First-principles data

RbLiCuAs in P21/m, +1% biaxial strain in the (001) plane by r2SCAN → hole mass (harmonic mean over directions) 0.304 m_e, energy relative to the unstrained cell 0.727 meV/atom, mean in-plane stress, positive in tension 0.465 GPa
H₅AsCl₂ in Imm2 by HSE06+D3(BJ) (remark: doubtful) → hole mass (harmonic mean over directions) 3.349 m_e
InS in P6₃/mmc by r2SCAN+D3(BJ) → hole mass (harmonic mean over directions) 0.352 m_e
C₄H₅BrN₂O in P-1, ε_biax = -3% in the (001) plane, all other strains zero by rVV10 → hole mass (harmonic mean over directions) 2.682 m_e, energy relative to the unstrained cell 3.190 meV/atom, mean in-plane stress, positive in tension -1.811 GPa
Rb2NaBi in P63/mmc by r2SCAN → hole mass (harmonic mean over directions) 0.661 m_e, shear modulus (Hill average) 7.83 GPa, Young's modulus (Hill average) 19.37 GPa, elastic constant C11 25.57 GPa, elastic constant C12 7.92 GPa
Ta2O5 in C2/m, -1.5% biaxial strain in the (010) plane by r2SCAN → hole mass (harmonic mean over directions) 1.263 m_e, energy relative to the unstrained cell 4.064 meV/atom, mean in-plane stress, positive in tension -2.212 GPa
AuNa2AsS4 in Pmn21, on the lattice of AgNa2AsS4 by TASK → hole mass (harmonic mean over directions) 1.232 m_e
ScY₆GaN₈ in P3m1 by revTPSS → hole mass (harmonic mean over directions) 0.311 m_e, median energy of the optical transitions 5.069 eV
SnO₂ in P2₁/c by r2SCAN (remark: doubtful) → hole mass (harmonic mean over directions) 3.349 m_e
Zn₃InBiSe₆ in R3, keeping the Zn₃TlInSe₆ lattice by PBEsol → hole mass (harmonic mean over directions) 0.579 m_e
SrHfP₂O₈ in P-3m1 by r2SCAN → hole mass (harmonic mean over directions) 2.163 m_e
CuAu-ordered In₀.₅Ga₀.₅P, biaxial ε_∥ = -2.4%, (001) plane by LDA → hole mass (harmonic mean over directions) 0.151 m_e
Cu₂SiSe₃ in Cc, ε_biax = -2.4% in the (010) plane, all other strains zero by PBEsol → hole mass (harmonic mean over directions) 0.195 m_e, energy relative to the unstrained cell 13.52 meV/atom, mean in-plane stress, positive in tension -4.559 GPa
CuV₂O₆ in P-1, uniaxial [001] strain of -2% by HISS (remark: doubtful) → hole mass (harmonic mean over directions) 2.775 m_e
Sr2AgCuS2F2 in P-4m2 by optB88-vdW → hole mass (harmonic mean over directions) 0.956 m_e
Ba₂Cu₂Cd₂Te₅ in P1, P1 atomic arrangement with 59% mixed pairs by PBEsol → hole mass (harmonic mean over directions) 0.341 m_e, shear modulus (Hill average) 12.95 GPa, Young's modulus (Hill average) 34.33 GPa, highest zone-centre vibration of the computed cell 172.1 cm⁻¹, energy relative to the C2/m order 22.04 meV/atom, Poisson's ratio (Hill average) 0.326
ordered In₀.₄Al₀.₆P in R3m, biaxial ε_∥ = +2%, (0001) plane by PBEsol → hole mass (harmonic mean over directions) 0.287 m_e, energy relative to the unstrained cell 8.765 meV/atom, mean in-plane stress, positive in tension 3.084 GPa
Mg3Zn2Te5 in Cm by PBEsol → hole mass (harmonic mean over directions) 0.306 m_e
FeN₃O₃Br in P6₃mc, P = 2 GPa by rVV10 (remark: doubtful) → hole mass (harmonic mean over directions) 2.539 m_e
C₃₄H₄₄ in P-1, P = 0.5 GPa by r2SCAN+D3(BJ) (remark: doubtful: the cell isn't fully relaxed) → hole mass (harmonic mean over directions) 6.509 m_e
Ruddlesden-Popper Ba₂SnO₄ by PBEsol → hole mass (harmonic mean over directions) 1.698 m_e, median energy of the optical transitions 8.121 eV
KInI₃ in R3 by LDA (remark: doubtful: the gap is so narrow that the bands may be inverted) → hole mass (harmonic mean over directions) 0.680 m_e
GaBN2 in C2/m by LDA (remark: doubtful) → hole mass (harmonic mean over directions) 0.738 m_e
Li₂HPS₄ in P1 by PBEsol → hole mass (harmonic mean over directions) 1.509 m_e
MgCdZn2Te4 in P3m1 by r2SCAN → hole mass (harmonic mean over directions) 0.321 m_e
MgSn₃O₄ in P4mm by r2SCAN+D3(BJ) → hole mass (harmonic mean over directions) 0.911 m_e
SrMg₄O₅ in C2/m, biaxial ε_∥ = +1.5%, (001) plane by PBEsol → hole mass (harmonic mean over directions) 0.873 m_e, energy relative to the unstrained cell 2.975 meV/atom, mean in-plane stress, positive in tension 2.866 GPa
chalcostibite CuSbS₂, uniaxial [010] strain of -2.4% by PBEsol → hole mass (harmonic mean over directions) 0.838 m_e, energy relative to the unstrained cell 3.238 meV/atom, uniaxial stress, positive in tension -2.105 GPa
C₁₆H₂₄Br₄CuN₂ in C2, keeping the C₁₆H₂₄Cl₄CuN₂ lattice by HSE06+D3 (remark: doubtful) → hole mass (harmonic mean over directions) 3.963 m_e
MgCdZn₂O₄ in R3m, biaxial ε_∥ = +2%, (11-20) plane by LDA → hole mass (harmonic mean over directions) 0.486 m_e, energy relative to the unstrained cell 6.377 meV/atom, mean in-plane stress, positive in tension 4.213 GPa
RbIBr₂ in R-3m, +2.4% axial strain along [0001] at fixed cross-section by r2SCAN (remark: doubtful) → hole mass (harmonic mean over directions) 2.255 m_e
wurtzite BeO in P63mc by r2SCAN+rVV10 → hole mass (harmonic mean over directions) 0.992 m_e